Calculated properties

DFT-PBEsol run on ordered Ga0.8Al0.2N (I-4, no. 82) finished: orientationally averaged effective hole mass (harmonic average) = 0.429 m₀
DFT-PBEsol run on GeS, ultrathin sheet, under an in-plane biaxial strain of -1.2% finished: orientationally averaged effective hole mass (harmonic average) = 0.156 m₀, E(ε) − E(0) = 2.724 meV atom⁻¹, mean in-plane stress (σxx + σyy)/2 (negative in compression) = -0.930 N/m